DFT results

Cu3ICl2 (space group #119) was studied in HSE06, where its theoretical minimum direct band gap equals 2.37 eV.

ordered K0.5Li0.5BeAs (space group #164) was studied in HSE06, where its theoretical minimum direct band gap equals 2.33 eV.